Formula	Symmetry	Functional	Average volume per atom [Å³/atom]
monoclinic Hg2ScBr5	C2/m	r2SCAN+D4	31
monoclinic SrAc2Te4	C2/m	r2SCAN+rVV10	44
Li2CaTiO4	I-42m	r2SCAN	11
rhombohedral CsCeS2	R-3m	r2SCAN	32
Ba2Pt4Si	R3m	r2SCAN	24
Na3Cr(PO4)2	C2/m	r2SCAN	11
monoclinic CdPoO3	Cc	r2SCAN+rVV10	15
monoclinic Tl4Mn3Se5	Cm	r2SCAN+rVV10	28
LuPdCd	P-62m	r2SCAN	21
BiCuI4	Imma	r2SCAN+rVV10	37
monoclinic K4La7Cl25	P21/m	r2SCAN	27
Rb2CuMgF6	Pmmm	r2SCAN	14